First-principles data

Formula; Symmetry; System; Theory; Remark; Result
polar orthorhombic (Pca21) ZrO2 with Mg on 6.25% of the cation sites and Nb on 12.5% of the cation sites; -; stress-free, one quasi-random Zr26Nb4Mg2O64 cell; GGA-PBEsol; not checked against measurements; average high-frequency dielectric constant ε_∞ 5.62
bare Cu(100) surface; -; "Si atom (in H8NSi3; bonded to 3 H and N) of reacted trisilylamine (split into H8NSi3 (on Cu) and H (on Cu)), coverage 0.99 per nm²"; r2SCAN ΔSCF on r2SCAN+rVV10 geometries; "its lab check passed, but had no case like this; other products may be lower"; Si 2p3/2 BE (vs. E_F, one-point calibration to experiment) 101.12 eV
H2S/zb-ZnS(110) (one molecule per top-layer Zn, 1/3 dissociated into SH and H); -; "band of the S-H stretch of hydrogen-bonded SH2 bonded to Zn (the higher in wavenumber of 2 such; one mode per cell) at the reacting site after the step S-H* + MoO2Cl2 → S-MoO2Cl* + HCl, 1.2 nm² cell"; GGA-PBEsol; "not checked against measurements; the product may have lower forms"; absolute IR intensity A per cell (E-field perpendicular to the surface) 29 km/mol
hexagonal pentatitanium trisilicide; P63/mcm; Ir atom occupying a Si lattice site (Ir_Si); optB86b-vdW on r2SCAN geometries; not checked against measurements; Ir impurity formation energy, referenced to bulk Ir and bulk Si 0.79 eV
beta-Ga2O3; C2/m; Fe on Ga's site next to S on O's site, charge +2, spin 5/2, on the O site with 3 Ga at a mean 1.91 Å and the Ga site with 6 O at a mean 2.00 Å, about C1 symmetry, nucleus: Ga with 4 O at 1.84 to 1.86 Å, 3.37 Å from the atom with the most spin; HSE; the isotropic part lacks core polarization; "A_iso(⁶⁹Ga) 6.86 MHz; dipolar hyperfine coupling T(⁶⁹Ga) (A∥ = A_iso + 2T) 0.86 MHz"
In-Ga-Zn oxide (amorphous, 3:1:1 metal atomic ratio); -; "Ga atom (neighbours O at 1.80, 1.82, 1.84 and 1.85 Å; nearest metal In at 3.03 Å), defect-free, quenched sample 5"; LAK ΔSCF on r2SCAN geometries; "not checked against measurements; a learned potential made the glass"; Ga 2p core-level shift (CLS) from the mean Ga binding energy in the pristine film -0.08 eV
intermediate II of the aqueous-phase acid hydrolysis of Si–O in SiF3–OSi(OH)3 (SiO2 cluster) with H3O⁺; -; "6 further explicit waters, etchant at 1 mol/L, associative path; at this point: adduct"; B3LYP-D4/C-PCM; -; Si-O bond distance (bond to the leaving group) 1.855 angstrom
magnesium-doped Si3Ge (P-4m2) containing 7.5×10²⁰ cm⁻³ of substitutional Mg_Ge (6.25% of that sublattice); -; ordered alloy, periodic array of neutral dopants, at the undoped r2SCAN lattice, no spin-orbit coupling; HSE06 on r2SCAN geometries; not checked against measurements; computed intrinsic band gap of the host material 0.908 eV
In-Ga-Zn oxide (amorphous, 5:1:6 metal atomic ratio); -; "In atom (neighbours O at 2.08, 2.12, 2.13, 2.15 and 2.17 Å; nearest metal Zn at 3.02 Å; 4.37 Å from the defect) at an O vacancy with one H 2.4 Å away (charge 0; as H on metal; the missing O was bonded to 2 In and 2 Zn; the metals nearest to the vacant site are In at 1.8 Å, In at 2.0 Å, In at 2.5 Å, Zn at 2.5 Å and Zn at 2.8 Å)"; HSE06 on r2SCAN geometries; "a learned potential made the glass; it may ionize in a larger cell; this form is never the stable one in HSE06"; "s-orbital spin population in the atom's PAW sphere 0.002 electrons; p component of the local spin magnetization in the PAW sphere 0.002 electrons; net spin of d character in the atom's projector augmented-wave sphere 0.001 electrons"
gaseous VH(OEt)3; -; name: triethoxohydridovanadium; ωB97M-V//ωB97X-D3(BJ); -; "E(cation, rearranged minimum) − E(cation, neutral geometry) -1.75 eV; change in anion energy upon geometry optimization from the neutral structure -0.92 eV"
α-cristobalite SiO2(101) surface with 4.9 single silanol groups/nm²; -; "reaction O-GaEt2* + H2 → O-GaHEt* + C2H6 (co-reactant's ligand exchange; following O-H* + GaEt3 → O-GaEt2* + C2H6; the grafted Ga is bonded to one O and one OH of the surface), 1.63 nm² cell"; transition-state theory on r2SCAN+rVV10; this method missed its lab check on barriers; "base-10 logarithm of the forward reaction rate (s⁻¹ per vacant site) for the gaseous reactant at 1 Torr and 100 °C -19.5; base-10 logarithm of the forward reaction rate (s⁻¹ per vacant site) for the gaseous reactant at 1 Torr and 200 °C -14.4; base-10 logarithm of the forward reaction rate (s⁻¹ per vacant site) for the gaseous reactant at 1 Torr and 300 °C -11.1; base-10 logarithm of the forward reaction rate (s⁻¹ per vacant site) for the gaseous reactant at 1 Torr and 400 °C -8.8"
amorphous ternary oxide containing indium and gallium in a mole ratio of 2 to 1; -; "O atom (bonded to 2 In and 1 Ga; 3.42 Å from the defect) at interstitial H (charge -1; as a hydroxyl; nearest metals Ga at 2.4 Å, In at 2.5 Å, In at 2.7 Å, In at 2.9 Å and In at 3.0 Å)"; LAK on r2SCAN geometries; "such values missed their lab check; a learned potential made the glass; the structure isn't a minimum in HSE06; it may ionize in a larger cell; metals trap two of the electrons, and in HSE06 such forms are almost never as stable as charge +1"; ¹⁷O quadrupole coupling constant (C_Q) 4.48 MHz
the aqueous cleavage of the Si-O bond of Si(CH3)2-O in the ring Si(CH3)2O(SiH2O) (a cluster model of a low-k organosilicate) by HF; -; 3 further explicit waters, etchant at 1 mol/L, associative path; ωB97M-V/SMD//B3LYP-D4; "this method missed its lab check; a structure keeps a stray imaginary mode"; "in vacuo electronic energy contribution to the free energy of activation at 25 °C -8.3 kJ/mol; continuum solvation component of the Gibbs free energy barrier at 25 °C -3.6 kJ/mol; ΔZPE‡ at 25 °C 0.7 kJ/mol; ΔH_therm contribution to ΔG‡(25 °C) 1.7 kJ/mol; entropic contribution (−TΔS‡) to the Gibbs free energy of activation at 25 °C 45.7 kJ/mol"
bare rutile SnO2(110); -; ordered monolayer of the thiol C6HF5S (R-SH → RS* + H*, R = pentafluorophenyl, H* on a surface anion), 3.11 molecules per nm², 2 per cell; rev-vdW-DF2; "not checked against measurements; sensitive to the slab's thickness"; "grafting energy per molecule from the vapour onto the ungrafted surface (favourable when negative) -1.98 eV; monolayer formation energy per unit area from the uncoated surface and the gas (negative if favourable) -6.2 eV/nm²"
cubic niobium nitride; Fm-3m; under a constant hydrostatic pressure of 8 GPa, in tension along [111], other stresses relaxed, stress and strain counted from the hydrostatic state; GGA-PBEsol; in r2SCAN the structure is unstable, or nearly so, even before it's strained; "true stress in tension at 12.5% strain 22.4 GPa; true stress in tension at 15% strain 27.6 GPa; true stress in tension at 17.5% strain 34.9 GPa; true stress in tension at 20% strain 43.0 GPa; true stress in tension at 22.5% strain 51.6 GPa; true stress in tension at 25% strain 60.4 GPa"
substitutional N on an O site with added H near the amorphous HfO2/amorphous In3GaZn2O8 interface; -; 0.5 Å into the amorphous In3GaZn2O8 from interface 1; HISS; "one site in one model; shallow levels aren't counted; the passivant doesn't stay bonded at the defect; includes a wider rearrangement of the stack; a more oxidized form may be more stable"; "energetically favored charge state with the Fermi level at the top of the valence band of amorphous In3GaZn2O8 6 e; thermodynamically stable charge state for E_F at the a-In3GaZn2O8 CBM 0.00 e"